Calculated properties

- alpha-Al2O3 (space group R-3c), Zn on Al's site next to Zn on Al's site, charge 0, spin 1, about Ci symmetry, nucleus: O with 3 Al at 1.83 to 1.94 Å and 1 Zn at 1.91 Å, 3.01 Å from the atom with the most spin, mean of 2 alike: HSE06 (remark: HSE06, which gave the structure, may spread the hole too far) net p spin on the atom (in its PAW sphere) 0.037 electrons